Within isotropic Eliashberg theory in PBEsol, Ac3Sn [Pm-3m] is found to have a superconducting transition temperature from isotropic Eliashberg theory of 2.8 K.